Compound	Symmetry	Case	Functional	Remark	Result
H-passivated 4H-SiC(0001) with single-bilayer steps	-	band of the bend of SiH bonded to three C (2 modes per cell) at the reacting site before the step H* + H* → H2(g) (at an atom of a step's edge and the lower terrace's nearest (C-H and Si-H); with very narrow terraces), simulation cell of 2.6 nm²	r²SCAN+rVV10	not checked against measurements; less sure, as it couples to atoms that were held	IIR per cell (E ⊥ surface) 0.1 km/mol
aluminum- and cerium-doped Pca2_1 Hf0.5Zr0.5O2 with the two dopants on 6.25% and 3.12% of the cation sites respectively and 1.56% of the O sites vacant for charge compensation	-	stress-free, one Zr15Hf14Al2CeO63 SQS, monodomain, 1 = long axis, 3 = polarization direction with fluorite as the nonpolar reference	DFT-HSE06	not checked against measurements	d33 piezoelectric coefficient -2.3 pm/V; d31 piezoelectric coefficient -3.9 pm/V; d32 piezoelectric coefficient -1.9 pm/V; d15 piezoelectric coefficient -3.7 pm/V; d24 piezoelectric coefficient 8.6 pm/V; film piezoelectric modulus d33,f under substrate clamping, along c -3.83 pm/V
interstitial Ga atom located within the sheet of suspended monolayer GaSe	-	-	dielectric-dependent range-separated hybrid r²SCAN	-	lowest-energy charge state for a mid-gap Fermi level 1 e; most positive stable charge state 1 e; q_min (stable charge states) -1 e
reaction Ti(N(CH3)2)4* → Ti(N(CH3)2)3* + N(CH3)2* on Si-terminated C49-TiSi2(021) (axes a < c < b)	-	-	r²SCAN+rVV10//rev-vdW-DF2	the same calculation in rev-vdW-DF2 missed its lab check	barrier height from the adsorbed reactant to the transition state 0.41 eV; transition-state energy referenced to the vapor-phase reactant -1.65 eV
zinc-blende AlP	F-43m	N on P's site, neutral	PBEsol (partly with r²SCAN force constants) + T-matrix and Boltzmann transport	the same calculation in r2SCAN missed its lab check	number density of defects degrading the 300 K lattice thermal conductivity by 10% 2.5e+19 per cm³; number density of defects degrading the 300 K lattice thermal conductivity by 50% 4.4e+20 per cm³
elementary step SiClI2* + * → SiClI* + I* on TaSi2(10-12) with Si termination	-	-	harmonic transition-state theory on r²SCAN+rVV10//rev-vdW-DF2	the same calculation in rev-vdW-DF2 missed its lab check on barriers	log10 k_fwd (s⁻¹) at 200 °C 11.7; log10 k_fwd (s⁻¹) at 300 °C 11.9; log10 k_fwd (s⁻¹) at 400 °C 12.0
polar orthorhombic (Pca21) Hf0.5Zr0.5O2 with Be on 3.12% of the cation sites and compensating vacancies on 1.56% of the O sites	-	ε_biax = -2%, (001) film, one Zr16Hf15BeO63 SQS, monodomain, axes: 1 long, 3 along P (P = 0 in fluorite)	DFT-r2SCAN	not checked against measurements	elastic stiffness coefficient c44 (Voigt notation) 89 GPa; elastic stiffness coefficient c55 (Voigt notation) 85 GPa; elastic stiffness coefficient c66 (Voigt notation) 129 GPa
fluorinated wurtzite ZnO(10-10), with 11.9 F per nm²	-	surface F atom (bonded to 2 Zn; 0.6 Å below the surface's top heavy atom; one of 4 alike)	PBEsol ΔSCF on r²SCAN+rVV10 geometries	its lab check passed, but had no case like this; the surface is metastable, as it has a lower form	F 1s core ionization energy (vacuum-level reference, calibrated using one measured peak) 691.03 eV
polar orthorhombic (Pca21) HfO2 with Al on 12.5% of the cation sites and compensating vacancies on 3.12% of the O sites, with the dopants filling adjacent cation planes in turn, normal to the polar phase's b axis	-	stress-free, Hf28Al4O62 cell, single domain, axis 1 the long one and 3 along the polarization as counted from fluorite	DFT-PBEsol	not checked against measurements	elastic stiffness coefficient c44 (Voigt notation) 86 GPa; elastic stiffness coefficient c55 (Voigt notation) 70 GPa; elastic stiffness coefficient c66 (Voigt notation) 108 GPa
interstitial O in amorphous In-Ga-Zn oxide (In:Ga:Zn = 2:1:1)	-	at a site where it rests at charge 0 as a peroxide ion, with O bonded to Zn at 2.06 Å, In at 2.18 Å, In at 2.40 Å, and O bonded to In at 2.16 Å, In at 2.19 Å, Zn at 2.28 Å	HSE06 (relaxed in HSE06)	a learned potential made the glass; not checked against measurements, and a related check on crystals missed; one site in one model	(0/-) acceptor level below the conduction band 0.53 eV; (-/2-) double acceptor level below the conduction band 1.14 eV; (0/2-) transition level above the valence band 1.36 eV; (0/-) acceptor level above the valence band 1.66 eV; (-/2-) double acceptor level above the valence band 1.06 eV
hydroxylated α-Al2O3(0001), with 15.3 bridging OH per nm²	-	reaction O-SiMe3* + NH3 → O-H* + SiMe3(NH2) (inhibitor's displacement; following O-H* + SiMe3(NMe2) → O-SiMe3* + HNMe2; the grafted Si is bonded to one O of the surface), 1.37 nm² cell	r²SCAN+rVV10	not checked against measurements	activation barrier relative to the adsorbed state 2.23 eV; TS energy vs. separated reactants 1.73 eV; reverse activation energy from the adsorbed products 1.89 eV
amorphous InGaZnO4 of low density (5.53 g/cm³)	-	In atom (with a share of the trapped electrons; neighbours O at 2.17, 2.23, 2.29 and 2.30 Å; nearest metal Zn at 3.01 Å; 4.04 Å from the defect) at interstitial H (charge -1; as a hydroxyl; nearest metals Ga at 2.3 Å, Zn at 2.4 Å, Zn at 2.7 Å, Ga at 2.8 Å and In at 2.9 Å)	LAK ΔSCF on r²SCAN geometries	not checked against measurements; a learned potential made the glass; metals trap two of the electrons, and in HSE06 such forms are almost never as stable as charge +1; without the cell's charged background, about 0.2 eV higher per unit of positive charge	XPS chemical shift ΔEb of the In 3d level relative to its mean in the defect-free film -0.18 eV
Si	-	Te-N pair (Te_Si–N_i), q = +1, point group Cs	RPBE at r²SCAN's lattice	-	⟨d(N–Si)⟩ (defect N, 3 neighbors, 64-site cell, 1 k-point) 1.745 Å
the reaction Ni(iPr-dad)* → Ni(CH3CH(CH3)NCHCNCH(CH3)CH3)* + H* on Si-terminated NiSi2(111)	-	iPr-dad: 1,4-diisopropyl-1,4-diazabutadiene	harmonic transition-state theory on r²SCAN+rVV10//rev-vdW-DF2	the same calculation in rev-vdW-DF2 missed its lab check on barriers	log10 k_fwd (s⁻¹) at 200 °C 2.1; log10 k_fwd (s⁻¹) at 300 °C 4.1; log10 k_fwd (s⁻¹) at 400 °C 5.6; log10(k_rev/s⁻¹) at 300 °C, per site at unit coverages 6.7
bixbyite In2O3	Ia-3	N on O's site next to interstitial H, charge +1, spin 1/2, about C1 symmetry, nucleus: In with 5 O at 2.14 to 2.32 Å and 1 N at 2.15 Å, 2.15 Å from the atom with the most spin	DD-PBE0 on HSE06 geometries	this charge is never the stable one; the isotropic part lacks core polarization	A_iso(¹¹⁵In) -195 MHz; axial component of the ¹¹⁵In hyperfine tensor, (A∥ − a_iso)/2 -2.93 MHz
gas-phase dissociation Rh(C5Me5)(CO)2⁺ → Rh(CO)2⁺ + C5Me5	-	-	ωB97M-V//ωB97X-D3(BJ)	not checked against measurements; a ground state's spin is unsure	0 K dissociation energy 4.80 eV
a free-standing (-111) film of 5 cation layers cut from monoclinic (P21/c) ZrO2	-	with 2 H2O taken up on each face per 44 Å² cell	one-shot HSE06 on r²SCAN+rVV10 orbitals and geometries	this method missed its lab check; sensitive to the arrangement of H; the k-mesh can miss a band edge	bulk-referenced ionization potential (average of the two surfaces) 7.35 eV
free-standing α-Ga2O3(0001) thin film (corundum, R-3c, 6 cation layers)	-	orientation given in the axes of a 5.0 × 5.0 × 13.4 Å cell, both faces clean	one-shot HSE06 on r²SCAN+rVV10 orbitals and geometries	this method missed its lab check; the k-mesh can miss a band edge	bulk-referenced ionization potential (average of the two surfaces) 8.02 eV
the gas-phase ligand exchange MoF5 + Zn(C2H5)2 → Mo(C2H5)F4 + Zn(C2H5)F	-	-	ωB97X-D3(BJ)	-	reaction entropy ΔSr (298 K, 1 bar) -2.6 J/(mol K); reaction zero-point energy change ΔE_ZPE 2.8 kJ/mol
otherwise H-covered Si(001) with a (2×1) reconstruction	-	reaction SiH2Cl2(g) → SiH2Cl* + Cl* (dissociative adsorption; SiH2Cl goes to the Si atom and Cl to the Ga atom) at the two atoms of one dimer (bare Si and bare Ga), surface supercell of 2.36 nm²	RPBE//r²SCAN+rVV10	r2SCAN+rVV10 missed its lab check on barriers	activation barrier relative to the adsorbed state 0.50 eV; TS energy vs. separated reactants 0.60 eV; ΔE‡_rev 1.07 eV; overall barrier height, largest energy difference between any state and a later, higher one 0.60 eV
Ir(111)-(2×2) with 0.25 ML of O in fcc sites	-	O atom (in C10H10Co2O4; bonded to C; O-C 1.15 Å; one of 2 alike) of reacted dicobalt hexacarbonyl tert-butylacetylene (split into C10H10Co2O4 (on Ir), CO (on Ir and O) and CO2 (with O from the slab, with no bond to the surface)), adsorbed at a surface density of 0.98 × 10¹⁴ per cm²	RPBE ΔSCF on r²SCAN+rVV10 geometries	not checked against measurements; other products may be lower	core-level O 1s binding-energy shift (relative to O bonded to C in gaseous CCTBA, after adding the adsorbate-free surface's work function) -1.93 eV
dissociative attachment of a free electron to TiCl4 (gas phase, products TiCl3⁻ and Cl)	-	-	r²SCAN-D4//ωB97X-D3(BJ)	not checked against measurements	thermochemical threshold at 0 K 2.32 eV
ZrC	Fm-3m, #225	neutral vacancy on the C sublattice, C chemical potential set to that of the pure element	DFT-r2SCAN	not checked against measurements	energy of formation 1.14 eV
Si–Hg pair (neutral atoms, isolated)	-	lowest electronic state found, relative to the separated-atom limit	scalar-relativistic CCSD(T)	not checked against measurements	interatomic potential energy U(r) at r = 1.8 Å 3.801 eV; interatomic potential energy U(r) at r = 2 Å 1.112 eV; interatomic potential energy U(r) at r = 2.2 Å 0.020 eV; interatomic potential energy U(r) at r = 2.4 Å -0.390 eV
gas-phase ligand exchange SiH3N(CH3)2 + AlI3 → SiH3I + Al(N(CH3)2)I2	-	-	ωB97X-D3(BJ)	-	Si–I internuclear separation for the new bond in the first-listed product 2.42 Å; Mayer bond order (MBO) of the newly formed Si–I bond in the first product 1.14; partial atomic charge (Hirshfeld) on Si in product 1 0.28 e; length of the newly formed Al–N bond in the second product 1.76 Å; MBO of the newly formed Al–N bond in product 2 1.26; q(Al) (Hirshfeld, second product) 0.43 e
the gas-phase oxygen transfer Ir(MeCp) + N2O → IrO(MeCp) + N2	-	-	ωB97M-V//ωB97X-D3(BJ)	this method missed its lab check on activation energies; strong spin-orbit coupling is left out	enthalpy barrier at 298 K with respect to the free reactants on the triplet potential energy surface -129.0 kJ/mol
methylated amorphous SiO2 (a model of SiOCH), with 2.8 Si-CH3 and 1.4 OH per nm²	-	MoCl5 adsorbed on a full inhibitor layer of acetic acid (bound by AcOH + OH* → C2H3O2* + H2O; 0.7 per nm²), 1.45 nm² cell, gas at 10 Pa	transition-state theory on rev-vdW-DF2//r²SCAN+rVV10	not checked against measurements; one patch of a glass that a learned potential made; the slab may have a lower form; with estimated vibrations	log10 of the equilibrium fractional coverage by the intact molecule at 400 °C, ignoring reactions -10.2
interstitial O in a non-crystalline In-Ga-Zn mixed oxide (In:Ga:Zn = 3:1:2 by moles of metal)	-	site of a peroxide dumbbell at defect charge 0, one O lying 1.89 Å from Ga and 2.25 Å from In, its partner 2.29 and 2.31 Å from two In atoms	DFT-HSE06	a learned potential made the glass; not checked against measurements, and a related check on crystals missed; one site in one model	(0/2-) transition level above the valence band 1.42 eV
porous organosilica glass (SiCOH) with Me/Si = 2/3 (simulation cell: Si27C18O45H54)	-	reaction Si-O + HF → Si-F + H-O of one molecule with one Si-O bond, at one 1.63 Å bond selected for a low product energy, attacked Si coordinated by 3 O and 1 C, leaving O by 2 Si, Si–O–Si angle 138°	transition-state theory on r²SCAN+rVV10	not checked against measurements; the glass is a bond-switching model; may be several orders of magnitude too high; the highest of 2 saddles; no tunnelling or back reaction	lg k at 25 °C (rate constant k in s⁻¹, reactant molecule already beside the bond) -7.4; reaction rate per bond at 25 °C in equilibrium with a gas reservoir at 1 bar (log10 of the value in s⁻¹) -8.5
crystalline silicon (Fd-3m) with 3.9×10²⁰ cm⁻³ of arsenic impurities occupying 0.781% of the lattice sites	-	neutral dopants arranged periodically, fixed undoped r2SCAN cell, without spin-orbit interaction	LAK on r²SCAN geometries	not checked against measurements	εF − εc for the undoped host with a jellium background at matched electron concentration 0.158 eV
GaSb	F-43m, #216	90° Shockley partials, Burgers vector 1/6⟨112⟩, line along ⟨110⟩, glide plane (111), core structure: glide set, with the single-period reconstruction, dipole array with cores 21 Å apart	DFT-r2SCAN	not checked against measurements	minimum Voronoi atomic volume deviation from the bulk value in the Sb dislocation core -5.2 %; max[(V_Voronoi − V_bulk)/V_bulk] over atoms at the Sb core 6.3 %
elementary step CH3C(CH2)CH2* + * → CH3C(CH)CH2* + H* on Al3Ta(110) with Al termination	-	-	r²SCAN+rVV10//rev-vdW-DF2	the same calculation in rev-vdW-DF2 missed its lab check	barrier height from the adsorbed reactant to the transition state 1.52 eV